{"compound": "BeP2", "space_group": "P41212", "method": "DFT-r2SCAN", "largest shear thickness coupling k2 [%]": 0.0, "largest clamped film e31f [C/m²]": 0.00, "largest harvesting figure [GPa]": 0}
{"compound": "ScIrSi", "space_group": "#62", "method": "HSE06 + SOC", "undoped Seebeck coefficient (a, 300 K) [μV/K]": -53, "undoped Seebeck coefficient (a, 600 K) [μV/K]": -90, "undoped Seebeck coefficient (a, 900 K) [μV/K]": -117, "undoped Seebeck coefficient (b, 300 K) [μV/K]": -29, "undoped Seebeck coefficient (b, 600 K) [μV/K]": -42, "undoped Seebeck coefficient (b, 900 K) [μV/K]": -44}
{"compound": "La₃AuO₆", "space_group": "#10", "method": "DFT-r2SCAN", "calculated least direct gap [eV]": 2.19, "calculated band gap with spin-orbit coupling [eV]": 2.16}
{"compound": "PtGeSe₄", "space_group": "#12", "system": "at T = 600 K", "method": "r²SCAN+rVV10", "median free path (heat carriers) [nm]": 30, "median speed (heat carriers) [km/s]": 2.3, "median lifetime (heat carriers) [ps]": 11}
{"compound": "TiGeO₄", "space_group": "#119", "method": "DFT-r2SCAN", "remark": "signs depend on the cell's orientation", "second-harmonic coefficient (d31) [pm/V]": -9.32}
{"compound": "ZrSnO4", "space_group": "Cmmm", "method": "DFT-HSE06", "electronic permittivity": 4.08, "refractive index": 2.02, "birefringence": 0.135, "reflectance below the gap": 0.114, "electronic polarisability [Å³ per formula unit]": 9.09}
{"compound": "YTa₃N₆", "space_group": "#11", "method": "r²SCAN + SOC", "remark": "The undoped crystal's own electrons and holes change the coefficient by 10 μV/K or more up to 10¹⁹ per cm³ at 900 K, and the second set's often at heavier doping and lower temperature too. Those values hang on the gap, and on giving electrons and holes the same relaxation time. r2SCAN usually makes a gap too narrow. HSE06 gives these bands a gap of 1.29 eV", "undoped Seebeck coefficient with scattering by density of states (600 K) [μV/K]": -310, "undoped Seebeck coefficient with scattering by density of states (900 K) [μV/K]": -305}
{"compound": "Ba₂SrB₂S₆", "space_group": "#12", "method": "r²SCAN+rVV10 and r²SCAN", "mean longitudinal polar phonon [meV]": 26}
{"compound": "YbBi₂O₄Cl", "space_group": "#123", "method": "DFT-r2SCAN", "energy above hull [meV/atom]": 0.0, "cohesive energy [eV/atom]": 4.51, "density [g/cm³]": 8.71, "formation energy with spin-orbit coupling [eV/atom]": -2.005}
{"compound": "LaCrSeO₆", "space_group": "#163", "method": "r²SCAN+U", "rms displacement at 298 K (La, c) [Å]": 0.063, "rms displacement at 298 K (La, perpendicular to c) [Å]": 0.084, "rms displacement at 298 K (Cr, c) [Å]": 0.074, "rms displacement at 298 K (Cr, perpendicular to c) [Å]": 0.059, "rms displacement at 298 K (Se, c) [Å]": 0.065, "rms displacement at 298 K (Se, perpendicular to c) [Å]": 0.058}
{"compound": "Ba2NiPtO6", "space_group": "P-3m1", "system": "electrons", "method": "HSE06 + SOC", "Seebeck coefficient at 600 K (doping 1e+18 per cm³) [μV/K]": -749, "Seebeck coefficient at 600 K (doping 1e+19 per cm³) [μV/K]": -551, "Seebeck coefficient at 600 K (doping 1e+20 per cm³) [μV/K]": -353, "Seebeck coefficient at 600 K (doping 1e+21 per cm³) [μV/K]": -161}
{"compound": "Sr₄SbNTe", "space_group": "#63", "method": "r²SCAN+rVV10", "rms displacement at 298 K (N, a) [Å]": 0.085, "rms displacement at 298 K (N, b) [Å]": 0.125, "rms displacement at 298 K (N, c) [Å]": 0.084, "rms displacement at 298 K (Te, a) [Å]": 0.110, "rms displacement at 298 K (Te, b) [Å]": 0.096, "rms displacement at 298 K (Te, c) [Å]": 0.110}